* bare RuAl(110) surface, surface Ru atom (bonded to 6 Al and 4 Ru, and to N of the adsorbate; 0.2 Å above the adsorbate-free surface's top heavy atom) beside intact adsorbed tBuNH2, surface coverage 1.00 nm⁻²: r²SCAN+rVV10 shortest Ru-Al bond distance 2.58 angstrom, maximum bond distance r_max(Ru–Al) 2.68 angstrom, shortest Ru-Ru bond distance 2.97 angstrom, longest Ru–Ru bond length 3.08 angstrom, surface–adsorbate Ru–N bond length 2.26 angstrom